Calculated properties

| compound | case | method | remark | avg. bond length (stretching bonds) [Å] |
|---|---|---|---|---|
| otherwise H-covered Si(110) | band of the Si-Si stretch of SiH3 bonded to Si (mixed with the motion of the slab's own bonds; one mode per cell) at the reacting site before the step SiH3* → SiH* + H2(g) (at two bonded surface atoms (Si-SiH3 and Si-H)), 1.3 nm² cell | rev-vdW-DF2 | - | 2.369 |
| low-cristobalite SiO2(101) (single-silanol coverage: 4.9 nm⁻²) | band of the O-H stretch of weakly hydrogen-bonded OH bonded to Si (the lower in wavenumber of 2 such; one mode per cell) at the reacting site after the step Hf-O-H* + ZrCl4 → Hf-O-ZrCl3* + HCl (earlier: HfCl4 binds at O-H and loses Cl as HCl, then H2O replaces the grafted group's Cl with OH, releasing HCl (three times)), simulation cell of 1.6 nm² | rev-vdW-DF2 | the product may have lower forms | 0.983 |